Relaxed structures from a DFT study of the Zn vacancy at the threading screw (c-type) dislocation in ZnO (P63mc)

They can include metastable forms and reference structures, such as a clean host or a free molecule. Learned potentials proposed many of the starting structures, and made any amorphous part.

The defect in the dipole's cell (O336Zn335, charge +2), relaxed in r2SCAN:
671
Lattice="17.7143 -19.567 2.6031 20.9673 19.567 -2.603 0 0 10.4225" pbc="T T T"
O 27.637 12.13 -1.484
O 18 12.154 -1.357
O 24.425 12.139 -1.285
O 16.347 14.983 -1.295
O 21.205 12.142 -1.239
O 19.56 14.978 -1.085
O 22.801 14.961 -1.066
Zn 14.757 10.239 -1.049
Zn 16.398 7.481 -0.853
Zn 27.689 10.244 -0.916
Zn 26.077 7.444 -0.797
Zn 17.988 10.27 -0.776
Zn 16.343 13.053 -0.813
O 21.154 17.768 -0.77
Zn 22.847 7.448 -0.658
Zn 19.607 7.453 -0.675
Zn 21.217 10.253 -0.667
Zn 24.453 10.251 -0.716
Zn 26.073 13.043 -0.694
Zn 24.481 4.643 -0.581
Zn 18 4.651 -0.592
Zn 22.826 13.048 -0.572
Zn 19.585 13.059 -0.601
Zn 21.236 4.658 -0.508
Zn 17.921 15.834 -0.425
Zn 21.186 15.836 -0.348
O 35.578 1.835 -0.176
O 5.114 4.649 -0.093
Zn 1.846 0.894 0.144
Zn 5.09 0.886 0.123
O 8.298 4.763 0.098
Zn 14.627 -0.896 0.19
Zn 27.677 -0.818 0.151
Zn 8.295 0.842 0.214
Zn 37.272 0.881 0.229
O 9.764 2.112 0.192
O 32.265 1.766 0.306
O 34.031 4.626 0.286
Zn 34.012 0.813 0.438
O 9.992 7.453 0.419
Zn 16.364 -3.668 0.512
Zn 6.713 3.665 0.518
O 11.456 -4.637 0.629
O 11.643 4.636 0.613
O 11.601 10.259 0.564
O 30.986 -4.689 0.713
O 30.82 4.63 0.704
Zn 11.535 1.534 0.774
O 13.215 7.461 0.79
Zn 27.619 -6.565 0.923
Zn 29.217 -3.902 0.949
Zn 13.14 -3.595 0.866
Zn 9.823 3.916 0.94
Zn 8.278 6.575 0.86
O 29.242 7.442 0.907
O 14.811 10.28 0.933
Zn 32.491 3.632 1.032
O 8.27 -4.609 1.106
O 29.292 1.736 1.087
O 13.441 1.984 1.095
O 27.638 4.613 1.137
O 14.838 4.689 1.137
O 16.428 7.471 1.127
O 27.626 10.243 1.064
Zn 11.564 -6.497 1.25
O 9.947 -1.715 1.218
Zn 11.539 6.522 1.222
O 26.029 7.437 1.181
O 18.008 10.308 1.204
O 16.378 13.16 1.169
Zn 30.852 -6.56 1.345
O 19.612 7.45 1.305
O 22.827 7.443 1.323
O 21.211 10.278 1.312
O 24.421 10.274 1.263
O 26.024 13.091 1.289
Zn 9.946 -9.32 1.386
O 5.074 -4.61 1.423
O 18.003 4.607 1.389
O 24.452 4.605 1.402
Zn 30.911 6.49 1.354
Zn 13.141 9.334 1.391
O 19.593 13.117 1.377
O 22.805 13.094 1.407
Zn 9.966 -3.697 1.526
O 21.226 4.616 1.475
Zn 29.297 9.309 1.535
O 17.939 15.937 1.55
Zn 8.339 -6.513 1.622
O 6.684 -1.811 1.603
O 32.414 -1.812 1.575
Zn 30.959 0.822 1.573
O 26.127 1.774 1.562
Zn 29.318 3.674 1.56
Zn 14.741 12.133 1.578
O 21.174 15.9 1.63
O 16.369 1.763 1.653
O 19.618 1.797 1.72
O 22.875 1.795 1.709
Zn 13.153 3.827 1.661
Zn 27.69 6.506 1.693
Zn 14.76 6.582 1.656
Zn 16.369 9.347 1.717
O 3.452 -1.807 1.774
O 35.587 -1.775 1.836
Zn 26.054 9.306 1.796
Zn 27.652 12.079 1.754
Zn 32.351 -3.827 1.854
Zn 17.981 6.516 1.898
Zn 24.455 6.509 1.927
Zn 19.584 9.332 1.898
Zn 22.825 9.322 1.925
Zn 24.434 12.123 1.945
Zn 17.944 12.162 1.872
Zn 16.249 14.988 1.924
Zn 6.737 -3.746 2.019
O 21.252 -0.991 2.035
O 24.554 -0.999 2.045
Zn 16.349 3.719 1.988
Zn 26.101 3.71 1.996
Zn 21.216 6.523 1.993
Zn 21.189 12.129 1.99
O 17.955 -1.001 2.067
O 27.874 -1.024 2.13
O 1.848 0.973 2.127
O 5.117 0.979 2.112
Zn 19.536 14.935 2.141
Zn 3.477 -3.737 2.2
O 14.581 -1.051 2.223
Zn 27.778 0.943 2.199
O 8.35 1.007 2.216
O 37.26 0.975 2.212
Zn 19.601 3.726 2.155
Zn 22.849 3.723 2.153
Zn 22.797 14.915 2.163
O 19.603 -3.757 2.34
O 22.873 -3.752 2.339
O 31.302 -1.07 2.26
Zn 8.235 -0.931 2.3
Zn 11.038 -0.643 2.287
Zn 14.656 0.954 2.286
Zn 17.989 0.941 2.435
Zn 21.248 0.943 2.445
Zn 24.516 0.947 2.401
O 33.984 0.992 2.431
O 19.569 -14.923 2.469
O 21.222 -6.526 2.532
O 16.338 -3.757 2.492
O 26.142 -3.74 2.461
Zn 1.835 -0.958 2.536
Zn 5.086 -0.963 2.466
O 6.747 3.752 2.509
Zn 21.135 17.695 2.452
O 16.301 -14.935 2.585
O 17.956 -12.138 2.649
O 21.206 -12.121 2.608
O 19.591 -9.327 2.635
O 17.975 -6.531 2.599
O 24.481 -6.521 2.622
Zn 37.251 -0.965 2.586
O 24.427 -12.078 2.723
O 22.83 -9.303 2.66
Zn 34.008 -0.963 2.657
O 11.54 1.116 2.717
O 14.713 -12.128 2.844
O 16.352 -9.343 2.761
O 26.086 -9.318 2.85
O 14.731 -6.573 2.818
Zn 16.323 -1.812 2.844
Zn 19.613 -1.831 2.766
Zn 22.895 -1.823 2.76
Zn 26.185 -1.801 2.843
Zn 3.482 1.823 2.838
O 8.35 6.565 2.836
O 27.711 -6.52 2.9
O 13.086 -3.795 2.856
O 29.371 -3.769 2.894
Zn 6.704 1.824 2.933
O 9.948 3.843 2.891
Zn 21.196 -15.891 3.019
O 13.103 -9.322 3.028
Zn 21.238 -4.618 3.027
Zn 29.505 -1.808 2.968
Zn 35.677 1.811 3.047
O 32.458 3.76 3.01
O 9.997 9.319 3.012
Zn 17.962 -15.891 3.06
O 11.477 -12.126 3.149
Zn 18 -4.623 3.102
Zn 24.482 -4.605 3.093
Zn 5.095 4.636 3.127
Zn 19.594 -13.085 3.2
Zn 22.81 -13.08 3.238
Zn 19.613 -7.441 3.212
Zn 22.832 -7.418 3.23
O 11.491 -6.506 3.232
Zn 9.813 1.918 3.246
O 11.602 6.491 3.204
Zn 14.737 -15.922 3.261
Zn 16.367 -13.093 3.317
Zn 17.998 -10.277 3.306
Zn 21.212 -10.258 3.259
Zn 16.403 -7.463 3.347
O 30.932 -6.489 3.326
Zn 14.789 -4.675 3.315
O 30.851 6.497 3.337
Zn 24.412 -10.223 3.376
O 9.883 -9.314 3.366
Zn 26.038 -7.433 3.417
Zn 27.654 -4.611 3.384
Zn 13.204 -1.935 3.414
Zn 8.25 4.683 3.403
O 13.21 9.292 3.37
Zn 14.771 -10.264 3.499
O 9.762 -3.837 3.498
O 30.772 1.062 3.536
Zn 32.528 1.863 3.515
O 29.191 3.748 3.542
Zn 34.142 4.656 3.471
O 29.243 9.308 3.517
Zn 13.148 -13.081 3.576
Zn 27.643 -10.242 3.637
O 8.243 -6.549 3.603
O 13.146 3.586 3.628
O 14.792 6.456 3.631
Zn 9.926 7.451 3.637
O 14.821 12.112 3.554
Zn 13.169 -7.452 3.65
O 27.622 6.511 3.674
O 16.41 9.29 3.694
O 27.62 12.111 3.734
Zn 11.552 -10.267 3.804
Zn 29.246 -7.436 3.75
Zn 11.545 -4.623 3.825
O 32.441 -3.518 3.802
O 26.019 9.311 3.776
Zn 11.543 10.262 3.796
Zn 11.477 4.64 3.866
Zn 30.917 4.62 3.925
O 18.005 6.463 3.877
O 24.426 6.471 3.907
O 19.606 9.304 3.877
O 22.818 9.307 3.905
O 17.994 12.141 3.852
O 24.422 12.144 3.925
O 16.371 14.986 3.907
Zn 9.946 -7.457 4.016
Zn 30.817 -4.652 3.97
O 6.661 -3.652 4.011
O 11.348 -1.388 3.988
O 16.38 3.64 3.967
O 26.04 3.633 3.98
O 21.215 6.481 3.971
Zn 13.127 7.439 4.036
O 21.205 12.136 3.971
O 19.604 3.668 4.133
O 22.825 3.665 4.131
Zn 29.3 7.439 4.126
O 19.576 14.963 4.124
O 22.808 14.961 4.145
O 3.436 -3.673 4.181
O 27.633 0.776 4.187
Zn 29.209 1.926 4.228
Zn 14.75 10.242 4.163
O 8.165 -0.805 4.281
O 14.633 0.834 4.287
Zn 12.806 1.727 4.342
Zn 14.702 4.609 4.332
Zn 27.679 10.226 4.304
Zn 8.257 -4.766 4.381
Zn 9.549 -2.147 4.372
O 5.026 -0.885 4.448
O 17.96 0.883 4.412
O 21.223 0.885 4.424
O 24.463 0.868 4.38
Zn 27.665 4.682 4.372
Zn 16.357 7.432 4.353
Zn 26.056 7.453 4.415
Zn 17.971 10.253 4.429
Zn 16.34 13.065 4.384
O 21.169 17.764 4.437
O 1.793 -0.898 4.518
Zn 19.589 7.443 4.532
Zn 21.207 10.246 4.543
Zn 24.443 10.256 4.495
Zn 26.068 13.051 4.519
Zn 5.077 -4.655 4.647
O 33.813 -0.888 4.601
O 37.191 -0.902 4.567
Zn 17.956 4.634 4.62
Zn 24.463 4.636 4.628
Zn 22.834 7.444 4.553
Zn 19.58 13.046 4.607
Zn 22.822 13.049 4.64
O 19.635 -1.875 4.75
O 22.926 -1.873 4.744
Zn 21.216 4.649 4.701
O 16.372 -1.877 4.833
O 26.279 -1.865 4.828
Zn 31.971 -1.777 4.765
Zn 16.273 1.849 4.786
Zn 26.114 1.842 4.824
O 3.49 1.866 4.821
Zn 17.942 15.82 4.78
Zn 6.646 -1.877 4.919
O 6.793 1.855 4.918
Zn 19.591 1.864 4.937
Zn 22.857 1.86 4.933
Zn 21.194 15.833 4.862
O 17.956 -15.823 5.041
O 21.209 -15.822 5
O 21.26 -4.642 5.01
Zn 3.427 -1.88 5.01
Zn 35.522 -1.865 5.031
O 29.83 -1.829 4.982
O 35.615 1.845 5.037
O 17.99 -4.647 5.084
O 24.55 -4.631 5.081
O 5.141 4.639 5.111
O 14.714 -15.832 5.24
O 19.599 -13.039 5.18
O 22.84 -13.027 5.219
O 21.23 -10.232 5.24
O 19.615 -7.439 5.193
O 22.873 -7.421 5.211
Zn 24.579 -0.91 5.245
Zn 28.003 -0.922 5.213
O 10.114 1.877 5.173
O 16.348 -13.041 5.297
O 17.992 -10.257 5.285
O 16.39 -7.482 5.326
O 14.799 -4.766 5.298
Zn 18.016 -0.898 5.284
Zn 21.279 -0.91 5.255
Zn 5.123 0.888 5.34
O 24.47 -10.213 5.354
O 26.129 -7.425 5.395
O 27.839 -4.604 5.36
O 13.336 -2.119 5.392
Zn 14.805 -0.852 5.404
Zn 1.861 0.895 5.355
Zn 8.464 0.885 5.42
Zn 37.292 0.879 5.439
O 8.399 4.647 5.372
Zn 17.948 -17.744 5.485
O 14.733 -10.236 5.479
O 32.545 2.055 5.501
O 34.116 4.737 5.456
O 13.115 -13.021 5.553
O 13.103 -7.451 5.635
Zn 19.633 -3.679 5.57
Zn 22.885 -3.678 5.563
O 10.005 7.439 5.617
Zn 19.592 -14.94 5.699
O 29.353 -7.451 5.728
Zn 16.389 -3.67 5.702
Zn 26.137 -3.646 5.707
Zn 34.061 0.815 5.659
Zn 6.733 3.66 5.748
Zn 16.373 -14.94 5.818
Zn 21.208 -12.112 5.838
O 11.495 -10.256 5.787
Zn 18.011 -6.481 5.824
Zn 21.234 -6.472 5.763
O 11.45 -4.632 5.825
O 11.63 4.635 5.839
O 11.602 10.243 5.776
Zn 17.997 -12.133 5.882
Zn 19.611 -9.296 5.865
Zn 22.823 -9.274 5.895
Zn 24.468 -6.459 5.853
O 31.033 -4.647 5.942
O 30.817 4.63 5.93
Zn 24.403 -12.084 5.967
Zn 16.407 -9.332 5.994
O 9.875 -7.454 6.002
Zn 29.383 -3.544 6.027
Zn 11.559 -1.542 5.974
O 13.204 7.44 6.014
Zn 14.784 -12.114 6.065
Zn 26.052 -9.282 6.076
Zn 14.82 -6.577 6.066
Zn 27.694 -6.449 6.102
Zn 13.274 -3.922 6.14
Zn 9.95 3.588 6.084
Zn 8.329 6.494 6.055
O 29.235 7.469 6.11
O 14.808 10.264 6.142
Zn 30.894 1.633 6.221
O 29.043 1.947 6.241
Zn 13.165 -9.323 6.256
O 9.651 -1.984 6.317
Zn 32.614 3.879 6.304
O 14.813 4.609 6.306
O 16.41 7.444 6.331
O 27.64 10.289 6.284
Zn 11.558 -12.13 6.383
Zn 11.553 -6.521 6.433
O 8.248 -4.686 6.359
O 13.141 1.712 6.417
O 27.583 4.694 6.355
O 26.013 7.479 6.395
O 18.009 10.281 6.41
O 16.404 13.107 6.368
Zn 11.525 6.495 6.457
Zn 30.903 6.524 6.546
O 19.611 7.448 6.514
O 22.824 7.45 6.533
O 21.214 10.277 6.523
O 24.421 10.292 6.474
O 26.04 13.11 6.499
Zn 9.948 -9.331 6.594
Zn 30.859 -6.499 6.574
O 5.074 -4.601 6.629
O 17.998 4.615 6.604
O 24.437 4.618 6.61
Zn 13.142 9.315 6.599
O 19.604 13.102 6.587
O 22.816 13.099 6.619
Zn 13.121 3.693 6.726
O 21.222 4.622 6.683
Zn 29.303 9.335 6.748
O 32.391 -1.701 6.784
O 16.394 1.806 6.784
O 26.091 1.776 6.809
Zn 14.747 6.51 6.83
Zn 14.746 12.121 6.776
O 17.976 15.915 6.761
O 21.197 15.898 6.841
Zn 8.328 -6.582 6.87
Zn 9.936 -3.829 6.876
O 6.716 -1.768 6.893
O 19.616 1.806 6.921
O 22.858 1.804 6.917
Zn 29.24 3.825 6.86
Zn 27.672 6.575 6.921
Zn 16.364 9.322 6.917
Zn 32.416 -3.691 7.003
O 3.463 -1.801 6.994
O 35.633 -1.795 7.016
Zn 26.062 9.348 7.01
Zn 17.977 6.523 7.107
Zn 24.454 6.521 7.136
Zn 19.591 9.326 7.109
Zn 22.832 9.328 7.135
Zn 17.965 12.127 7.082
Zn 16.323 14.908 7.138
Zn 6.736 -3.725 7.222
O 27.893 -1.083 7.238
O 21.258 -0.986 7.241
O 24.54 -0.998 7.233
Zn 16.346 3.74 7.209
Zn 26.079 3.718 7.203
Zn 21.215 6.526 7.202
Zn 21.206 12.126 7.201
Zn 24.452 12.14 7.156
O 17.983 -0.989 7.274
O 1.861 0.976 7.339
O 5.143 0.99 7.325
Zn 3.481 -3.733 7.417
O 14.748 -1.011 7.408
Zn 27.75 0.909 7.391
O 37.272 0.971 7.425
Zn 19.599 3.732 7.359
Zn 22.842 3.729 7.363
Zn 19.572 14.916 7.354
Zn 22.824 14.92 7.374
O 17.924 -17.704 7.469
O 22.881 -3.758 7.545
Zn 8.432 -0.961 7.516
Zn 12.034 0.651 7.479
Zn 14.843 0.929 7.487
O 8.508 1.044 7.455
O 19.618 -3.753 7.552
Zn 24.482 0.942 7.613
Zn 17.995 0.953 7.63
O 19.586 -14.924 7.681
O 21.231 -6.533 7.742
O 16.355 -3.756 7.695
O 26.144 -3.757 7.689
Zn 1.844 -0.955 7.749
Zn 5.101 -0.951 7.691
Zn 31.277 -0.586 7.736
Zn 21.237 0.945 7.653
O 34.005 0.958 7.663
O 6.757 3.749 7.728
Zn 21.18 17.692 7.668
O 16.329 -14.923 7.8
O 21.222 -12.129 7.819
O 19.601 -9.329 7.846
O 17.986 -6.533 7.806
O 24.481 -6.531 7.832
Zn 34.078 -1.003 7.831
Zn 37.274 -0.967 7.794
O 17.973 -12.134 7.862
O 24.464 -12.125 7.943
O 22.843 -9.322 7.873
O 11.558 -1.115 7.911
O 14.748 -12.086 8.046
O 16.368 -9.329 7.973
O 14.75 -6.561 8.044
O 29.379 -3.808 8.015
Zn 19.63 -1.828 7.981
Zn 22.89 -1.83 7.964
Zn 26.148 -1.808 8.01
Zn 3.501 1.827 8.044
O 8.36 6.563 8.031
O 26.087 -9.339 8.054
O 27.713 -6.566 8.078
O 13.147 -3.845 8.094
Zn 16.399 -1.828 8.112
O 30.859 1.193 8.133
Zn 6.774 1.805 8.086
O 10.006 3.788 8.075
Zn 21.214 -15.891 8.229
O 13.108 -9.31 8.238
Zn 21.248 -4.624 8.238
O 9.984 9.305 8.223
Zn 17.979 -15.891 8.274
Zn 18.017 -4.627 8.304
Zn 24.479 -4.618 8.314
Zn 35.694 1.809 8.257
O 32.489 3.773 8.271
Zn 5.105 4.623 8.348
Zn 19.606 -13.087 8.413
O 11.486 -12.106 8.368
Zn 19.621 -7.444 8.424
Zn 22.838 -7.434 8.441
O 11.491 -6.487 8.418
Zn 13.282 -1.918 8.437
O 11.6 6.5 8.44
Zn 14.755 -15.906 8.454
Zn 16.379 -13.083 8.528
Zn 22.824 -13.092 8.452
Zn 18.008 -10.274 8.521
Zn 21.219 -10.265 8.471
Zn 27.678 -4.666 8.547
Zn 29.098 -1.962 8.504
Zn 8.306 4.669 8.539
O 30.846 6.493 8.527
Zn 24.427 -10.26 8.58
O 9.885 -9.285 8.576
Zn 16.422 -7.459 8.573
Zn 26.041 -7.453 8.612
O 30.924 -6.5 8.556
Zn 14.85 -4.678 8.602
Zn 9.88 1.927 8.635
O 13.213 9.303 8.58
Zn 14.785 -10.233 8.715
Zn 32.596 1.888 8.75
O 13.319 3.826 8.699
Zn 34.183 4.67 8.737
O 29.246 9.305 8.728
Zn 13.191 -13.001 8.797
Zn 27.643 -10.262 8.843
O 8.295 -6.453 8.846
O 9.943 -3.585 8.846
O 29.247 3.63 8.825
O 14.843 6.541 8.811
O 14.833 12.108 8.757
Zn 13.17 -7.439 8.852
O 27.646 6.479 8.899
Zn 9.92 7.44 8.858
O 16.43 9.322 8.897
Zn 11.553 -10.242 9.019
Zn 29.242 -7.451 8.963
O 32.528 -3.637 8.986
Zn 11.542 4.619 9.036
O 26.033 9.307 8.989
Zn 11.533 10.233 9.006
Zn 11.615 -4.637 9.077
Zn 30.831 -4.635 9.133
O 18.023 6.476 9.089
O 24.438 6.475 9.117
O 19.615 9.311 9.09
O 22.825 9.309 9.116
Zn 9.963 -7.433 9.249
O 6.7 -3.645 9.202
O 11.732 1.362 9.198
O 16.416 3.644 9.199
O 26.054 3.645 9.184
Zn 30.924 4.635 9.152
O 21.227 6.487 9.182
Zn 13.143 7.446 9.229
O 19.631 3.67 9.34
O 22.842 3.672 9.343
O 3.466 -3.671 9.396
O 30.652 -1.14 9.438
O 27.713 0.783 9.39
Zn 29.31 7.44 9.351
O 8.451 -0.843 9.518
O 14.908 0.795 9.469
Zn 29.448 1.763 9.517
Zn 6.727 -7.426 9.563
Zn 8.386 -4.608 9.554
Zn 10.277 -1.736 9.571
O 18.042 0.873 9.611
O 21.253 0.883 9.634
O 24.482 0.876 9.594
Zn 13.526 2.136 9.574
Zn 27.711 4.634 9.585
Zn 14.823 4.755 9.582
O 1.836 -0.902 9.731
O 5.115 -0.894 9.671
O 33.954 -0.926 9.81
O 37.241 -0.903 9.777
Zn 5.124 -4.634 9.86
O 22.863 -1.882 9.949
Zn 32.285 -1.965 10.001
Zn 6.812 -1.856 10.027
O 19.593 -1.877 9.965
O 26.11 -1.871 10.001
O 3.468 1.868 10.027
Zn 26.149 1.853 9.992
O 16.294 -1.864 10.098
O 6.725 1.87 10.077
Zn 16.431 1.867 10.101
Zn 22.877 1.871 10.148
O 21.214 -15.818 10.21
O 21.229 -4.648 10.22
Zn 3.489 -1.873 10.212
Zn 19.641 1.874 10.159
O 17.959 -15.823 10.255
O 17.954 -4.643 10.289
O 24.498 -4.649 10.296
Zn 35.621 -1.898 10.273
O 14.709 -15.835 10.441
O 19.59 -13.036 10.392
O 22.832 -13.04 10.431
O 19.591 -7.437 10.405
O 22.846 -7.432 10.421
O 28.954 -2.256 10.415
O 12.977 -1.889 10.363
O 16.341 -13.04 10.51
O 17.971 -10.244 10.5
O 21.214 -10.237 10.451
O 27.689 -4.775 10.533
Zn 17.97 -0.899 10.505
Zn 21.232 -0.908 10.473
Zn 24.473 -0.894 10.48
O 24.446 -10.238 10.558
O 26.069 -7.486 10.594
O 16.346 -7.443 10.551
O 14.692 -4.652 10.572
Zn 17.96 -17.743 10.698
O 14.725 -10.231 10.695
O 13.117 -13.024 10.776
O 13.086 -7.444 10.834
Zn 19.606 -3.683 10.781
Zn 22.85 -3.682 10.78
Zn 19.595 -14.938 10.91
O 29.323 -7.477 10.947
Zn 26.093 -3.659 10.893
Zn 16.372 -14.941 11.023
Zn 21.205 -12.116 11.05
O 11.491 -10.253 10.998
Zn 17.992 -6.475 11.042
Zn 21.215 -6.477 10.974
Zn 17.989 -12.125 11.092
Zn 19.6 -9.295 11.077
Zn 22.812 -9.284 11.102
Zn 24.442 -6.474 11.061
Zn 24.405 -12.11 11.166
Zn 16.388 -9.302 11.207
O 9.884 -7.441 11.227
Zn 14.787 -12.104 11.289
Zn 26.025 -9.328 11.291
Zn 14.763 -6.498 11.264
Zn 13.159 -9.308 11.469
Zn 11.551 -12.126 11.592
O 17.909 -17.706 12.681
